Calculated properties

Crystal & Symmetry & System & Theory & Result \\
\hline
testibiopalladite (PdSbTe) & - & - & r2SCAN+rVV10 & bulk modulus B0 91 GPa \\
Ti7MoN8 & #160 & - & DFT (r2SCAN) & formation energy -1.75 eV/atom \\
Ba(IO3)2 & #14 & - & r2SCAN+rVV10 & average volume per atom 18.6 Å³/atom \\
ZrRhIn & #189 & - & DFT (r2SCAN) & crystal density 9.09 g/cm³; decomposition energy (negative if stable) 28 meV per atom; cohesive energy per atom 5.23 eV/atom; DOS(EF) 0.69 per eV per atom \\
Hf3Ta7C6 & #166 & - & DFT (r2SCAN) & average volume per atom 13.7 Å³/atom \\
ZnIr2Se4 & #227 & temperature: 300 & DFT (r2SCAN) & r2SCAN Boltzmann-transport lattice thermal conductivity κl along the best-conducting direction at 300 K 17.03 W/m·K; isotopically pure average lattice thermal conductivity at 300 K (r2SCAN, BTE) 17.37 W/m·K; four-phonon contribution to the total scattering rate of heat-carrying phonons at 300 K (BTE, r2SCAN) 4.2 %; MFP below which phonons contribute 50% of κ_lat at 300 K (r²SCAN, BTE) 177.9 nm; r2SCAN phonon thermal conductivity in the a direction at 300 K from Boltzmann transport theory 17.03 W/m·K; lattice contribution to the thermal conductivity along b at 300 K (Boltzmann transport, r2SCAN meta-GGA) 17.03 W/m·K \\
InSbSe3 & #62 & - & r2SCAN+rVV10 & lowest zone-center optical phonon frequency 20 cm-1; highest Γ-point phonon frequency including LO–TO splitting 223 cm-1; mean wavenumber of the polar vibrational modes 64 cm-1 \\
Li4Sr3Ge2N6 & #12 & - & hybrid DFT (HSE06) & total magnetic moment per atom 0.00 μB/atom \\